{"formula": "zinc-blende GaSb", "sg": "F-43m", "case": "iron incorporated on the gallium sublattice (FeGa)", "xc": "r2SCAN+rVV10 with HSE06 band edges", "remark": "an unsure finite-size correction; spin-orbit coupling matters here, and is left out; less sure for a partly filled d or f shell; this method missed its lab check", "(0/-) defect level above the top of the valence band [eV]": 0.31, "(0/-) defect level below the bottom of the conduction band [eV]": 0.57}
{"formula": "ordered Sc0.125Al0.875N", "sg": "Cm", "case": "chromium incorporated on the aluminum sublattice (CrAl), ordered alloy, Wyckoff position 2a, coordinated by 4 N at an average distance of 1.91 Å", "xc": "HSE06 hybrid DFT", "remark": "less sure for a partly filled d or f shell; the host's gap may be too narrow; this method missed its lab check", "(-/2-) defect level above the top of the valence band [eV]": 4.72, "(-/2-) defect level below the bottom of the conduction band [eV]": 0.66}
{"formula": "beta-Si3N4", "sg": "P63/m", "case": "interstitial N, net spin 1 μB at charge +2 and 0 μB at charge +1", "xc": "r2SCAN meta-GGA", "remark": "one charge would lose its carrier to a band; this method missed its lab check", "(2+/+) defect level above the top of the valence band [eV]": -0.23, "(2+/+) defect level below the bottom of the conduction band [eV]": 5.22}
{"formula": "Dy2O3", "sg": "Ia-3", "case": "interstitial Zn", "xc": "HSE06 hybrid DFT", "remark": "a lower state may be missing; the host's gap may be too narrow; this method missed its lab check; 4f levels left out", "(2+/0) defect level above the top of the valence band [eV]": 4.28, "(2+/0) defect level below the bottom of the conduction band [eV]": 1.19, "(0/-) defect level above the top of the valence band [eV]": 4.82, "(0/-) defect level below the bottom of the conduction band [eV]": 0.65}
{"formula": "Zr on Mo's site beside a vacancy of Te in free-standing monolayer 2H-MoTe2", "xc": "r2SCAN+rVV10", "remark": "such values missed their lab check", "(+/0) defect level above the top of the valence band [eV]": -0.01, "(+/0) defect level below the bottom of the conduction band [eV]": 1.19, "vacuum-aligned ε(+1/0) [eV]": -5.09, "(0/-) defect level above the top of the valence band [eV]": 0.40, "(0/-) defect level below the bottom of the conduction band [eV]": 0.77, "vacuum-aligned ε(0/-1) [eV]": -4.68}
{"formula": "cubic diamond (C)", "case": "arsenic at a substitutional site (AsC)", "xc": "r2SCAN with HSE06 band edges", "remark": "may be too deep; the host's gap may be too narrow; only probably shallow; this method missed its lab check", "(+/0) defect level above the top of the valence band [eV]": 5.03, "(+/0) defect level below the bottom of the conduction band [eV]": 0.27}
{"formula": "an extra Ru atom in amorphous Nb2O5", "case": "mean over cells' lowest sites", "xc": "DD-PBE0 on r2SCAN geometries", "remark": "not checked against measurements; a learned potential made the glass; charge or spin leaves the guest in some cells; an electronic state is unsure", "(2+/+) defect level above the top of the valence band [eV]": 3.47, "(+/0) defect level above the top of the valence band [eV]": 3.57}
{"formula": "in-plane V_Se–V_Se divacancy in free-standing monolayer 1T-SnSe2", "xc": "rev-vdW-DF2", "remark": "a shallow level, mostly set by the cell's size; depends on the cell's size; such values missed their lab check", "(2+/+) defect level above the top of the valence band [eV]": -0.10, "(2+/+) defect level below the bottom of the conduction band [eV]": 0.81, "vacuum-aligned ε(+2/+1) [eV]": -6.27}
{"formula": "adatom of H on the S face on free-standing monolayer WSSe (Janus 2H)", "xc": "r2SCAN+rVV10", "remark": "the same atoms are lower as another defect; such values missed their lab check", "(+/0) defect level above the top of the valence band [eV]": 1.14, "(+/0) defect level below the bottom of the conduction band [eV]": 0.71, "vacuum-aligned ε(+1/0) [eV]": -4.53, "(0/-) defect level above the top of the valence band [eV]": 1.83, "(0/-) defect level below the bottom of the conduction band [eV]": 0.02, "vacuum-aligned ε(0/-1) [eV]": -3.83}
{"formula": "wurtzite CdSe", "sg": "P6_3mc", "case": "carbon incorporated on the selenium sublattice (CSe)", "xc": "HSE06 hybrid DFT", "remark": "spin-orbit coupling matters here, and is left out; a charge may not be stable", "(3+/2+) defect level above the top of the valence band [eV]": 0.03, "(3+/2+) defect level below the bottom of the conduction band [eV]": 1.55, "(-/2-) defect level above the top of the valence band [eV]": 1.47, "(-/2-) defect level below the bottom of the conduction band [eV]": 0.11}
{"formula": "an extra Cu atom in amorphous Y2O3", "case": "mean over cells' lowest sites", "xc": "DD-PBE0 on r2SCAN geometries", "remark": "not checked against measurements; a learned potential made the glass; charge or spin leaves the guest in some cells", "(+/-) defect level above the top of the valence band [eV]": 4.58}
{"formula": "diamond cubic Si", "case": "zinc at an interstitial site (Zn_i)", "xc": "G0W0 from r2SCAN + r2SCAN relaxation energies", "remark": "a lower state may be missing; a charge may not be stable; not converged with the cell's size; not checked against measurements", "(2+/+) defect level above the top of the valence band [eV]": 0.36}
{"formula": "4H-SiC", "case": "iridium at an interstitial site (Ir_i), spin-polarized, total moment 0 μB at charge state +3 and 1 μB at charge state +2", "xc": "DD-r2SCAN", "remark": "one charge is never the lowest (negative U)", "(3+/2+) defect level above the top of the valence band [eV]": 1.38, "(3+/2+) defect level below the bottom of the conduction band [eV]": 2.12}
{"formula": "InGaZnO4", "sg": "P2/m", "case": "complex of gallium on the zinc site and a missing oxygen atom (GaZn–VO), cations ordered, O site, first shell of 2 Ga + 2 Zn with mean distance 1.99 Å, m_tot = 1 μB at q = +2 and 0 μB at q = +1, metastable (not lowest-energy) state at q = +2", "xc": "DD-r2SCAN", "remark": "one charge is never the lowest (negative U); the pair isn't bound at some charges", "(2+/+) defect level above the top of the valence band [eV]": 2.32, "(2+/+) defect level below the bottom of the conduction band [eV]": 1.76}
{"formula": "ordered In0.125Al0.875N", "sg": "Cm", "case": "yttrium incorporated on the aluminum sublattice (YAl), ordered alloy, Wyckoff position 2a, coordinated by 4 N at an average distance of 1.91 Å", "xc": "DD-RSH-CAM", "(+/0) defect level above the top of the valence band [eV]": 0.54, "(+/0) defect level below the bottom of the conduction band [eV]": 4.68}
{"formula": "3R-MoS2", "sg": "R3m", "case": "lanthanum incorporated on the molybdenum sublattice (LaMo)", "xc": "G0W0 from r2SCAN + r2SCAN+rVV10 relaxation energies", "remark": "the carriers may be the host's own; less sure for a partly filled d or f shell; not converged with the cell's size; not checked against measurements", "(-/2-) defect level above the top of the valence band [eV]": 0.73}
{"formula": "interstitial oxygen in amorphous indium gallium zinc oxide (In:Ga:Zn = 5:1:6)", "case": "at a site where it rests at charge 0 as a peroxide ion, with O bonded to Zn at 2.05 Å, Zn at 2.16 Å, In at 2.22 Å, and O bonded to Zn at 1.94 Å, Zn at 2.24 Å, In at 2.32 Å, Zn at 2.46 Å", "xc": "r2SCAN meta-GGA", "remark": "a learned potential made the glass; not checked against measurements, and a related check on crystals missed; one site in one model", "(0/2-) defect level above the top of the valence band [eV]": 0.49}
{"formula": "wurtzite ZnO", "sg": "P6_3mc", "case": "silver at an interstitial site (Ag_i)", "xc": "r2SCAN with HSE06 band edges + a hydrogenic model with r2SCAN's band mass", "remark": "a lower state may be missing; less sure for a partly filled d or f shell; the host's gap may be too narrow", "(+/0) defect level above the top of the valence band [eV]": 2.51, "(+/0) defect level below the bottom of the conduction band [eV]": 0.03}
{"formula": "vanadium-for-tungsten substitution paired with an adjacent hydrogen adatom in free-standing 2H-phase monolayer WSe2", "xc": "dielectric-dependent range-separated hybrid r2SCAN", "remark": "the same atoms are lower as another defect; such values missed their lab check", "(+/0) defect level above the top of the valence band [eV]": -0.01, "(+/0) defect level below the bottom of the conduction band [eV]": 2.59, "vacuum-aligned ε(+1/0) [eV]": -5.78, "(0/-) defect level above the top of the valence band [eV]": 1.77, "(0/-) defect level below the bottom of the conduction band [eV]": 0.81, "vacuum-aligned ε(0/-1) [eV]": -4.00}
{"formula": "wurtzite GaN", "case": "ruthenium incorporated on the gallium sublattice (RuGa), spin magnetic moments of 1 and 2 μB in charge states 0 and -1, respectively, metastable in charge state -1", "xc": "r2SCAN meta-GGA", "remark": "one charge would lose its carrier to a band; this method missed its lab check", "(0/-) defect level above the top of the valence band [eV]": 2.59, "(0/-) defect level below the bottom of the conduction band [eV]": -0.22}
{"formula": "A-type La2O3", "case": "ruthenium incorporated on the lanthanum sublattice (RuLa)", "xc": "G0W0 from r2SCAN + r2SCAN relaxation energies", "remark": "less sure for a partly filled d or f shell; r2SCAN misplaces the host's 4f levels; the host's gap may be too narrow; not converged with the cell's size; not checked against measurements", "(2-/3-) defect level above the top of the valence band [eV]": 4.27}
{"formula": "Nb_W in free-standing monolayer 2H-WS2", "xc": "dielectric-dependent range-separated hybrid r2SCAN", "remark": "such values missed their lab check", "(0/-) defect level above the top of the valence band [eV]": 0.93, "(0/-) defect level below the bottom of the conduction band [eV]": 1.99, "vacuum-aligned ε(0/-1) [eV]": -5.50}
{"formula": "adsorbed Se atom (Se_ad) on free-standing monolayer 1T-ZrSe2", "xc": "r2SCAN+rVV10", "remark": "the carrier is lower when delocalised; one charge is never the lowest in HSE06 (negative U); such values missed their lab check", "(2+/+) defect level above the top of the valence band [eV]": -0.26, "(2+/+) defect level below the bottom of the conduction band [eV]": 1.11, "vacuum-aligned ε(+2/+1) [eV]": -6.25, "(+/0) defect level above the top of the valence band [eV]": -0.44, "(+/0) defect level below the bottom of the conduction band [eV]": 1.28, "vacuum-aligned ε(+1/0) [eV]": -6.43}
{"formula": "cubic SrTiO3", "sg": "Pm-3m", "case": "interstitial Mg", "xc": "r2SCAN with HSE06 band edges + a hydrogenic model with r2SCAN's band mass", "remark": "a lower state may be missing; the host's gap is unsure", "(2+/+) defect level above the top of the valence band [eV]": 3.33, "(2+/+) defect level below the bottom of the conduction band [eV]": 0.00, "(+/0) defect level above the top of the valence band [eV]": 3.33, "(+/0) defect level below the bottom of the conduction band [eV]": 0.00}
{"formula": "adsorbed Se adatom on a free-standing single puckered layer of GeSe", "xc": "dielectric-dependent range-separated hybrid r2SCAN", "remark": "an unsure charge correction; such values missed their lab check", "(0/2-) defect level above the top of the valence band [eV]": 1.98, "(0/2-) defect level below the bottom of the conduction band [eV]": 0.68, "vacuum-aligned ε(0/-2) [eV]": -3.54}
{"formula": "baddeleyite-type HfO2", "case": "complex of magnesium incorporated on the hafnium sublattice and hydrogen at an interstitial site (Mg_Hf–H_i), lowest formation energy configuration for each q", "xc": "HSE06 hybrid DFT", "remark": "the pair may not be bound; not checked against measurements", "(-/3-) defect level above the top of the valence band [eV]": 4.72, "∂(ε(-1/-3) − E_VBM)/∂P [meV/GPa]": 16, "pressure coefficient of the energy separation from the (-1/-3) level up to the CBM [meV/GPa]": -16}
{"formula": "rhombohedral YOF", "sg": "R-3m", "case": "arsenic incorporated on the yttrium sublattice (AsY)", "xc": "DD-RSH-CAM", "remark": "the host's gap may be too wide", "(2+/0) defect level above the top of the valence band [eV]": 4.07, "(2+/0) defect level below the bottom of the conduction band [eV]": 4.45, "(0/2-) defect level above the top of the valence band [eV]": 6.13, "(0/2-) defect level below the bottom of the conduction band [eV]": 2.40}
{"formula": "ZrSiO4", "sg": "I4_1/amd", "case": "tin incorporated on the zirconium sublattice (SnZr)", "xc": "G0W0 from r2SCAN + r2SCAN relaxation energies", "remark": "the host's gap may be too narrow; not converged with the cell's size; not checked against measurements", "(0/2-) defect level above the top of the valence band [eV]": 5.29}
{"formula": "2H-MoSe2", "case": "tin incorporated on the molybdenum sublattice (SnMo)", "xc": "G0W0 from r2SCAN + r2SCAN+rVV10 relaxation energies", "remark": "not converged with the cell's size; not checked against measurements", "(-/2-) defect level above the top of the valence band [eV]": 0.95}
{"formula": "O-site N in amorphous In-Ga mixed oxide ([In]:[Ga] = 3:1)", "case": "per-site values, averaged", "xc": "HSE06 hybrid DFT", "remark": "a learned potential made the glass; not checked against measurements, and a related check on crystals missed", "(+/-) defect level above the top of the valence band [eV]": 1.81}
{"formula": "ferroelectric LiNbO3", "sg": "R3c", "case": "Cr on Nb's site", "xc": "G0W0 from r2SCAN + r2SCAN relaxation energies", "remark": "less sure for a partly filled d or f shell; a charge may not be stable; the host's gap is unsure; not converged with the cell's size; not checked against measurements", "(+/0) defect level above the top of the valence band [eV]": 2.29}
{"formula": "orthorhombic Ta3N5", "case": "chromium at an interstitial site (Cr_i)", "xc": "r2SCAN with HSE06 band edges", "remark": "a lower state may be missing; less sure for a partly filled d or f shell; an unsure finite-size correction", "(6+/4+) defect level above the top of the valence band [eV]": 0.36, "(6+/4+) defect level below the bottom of the conduction band [eV]": 1.91}